At the MACE-MPA-0 (machine-learned potential) level, a neutral missing oxygen atom (5-fold site) in Ca₂PtO₄ (Cmmm) (28-atom simulation cell, with respect to the elemental phases) shows a formation energy of 4.1 eV.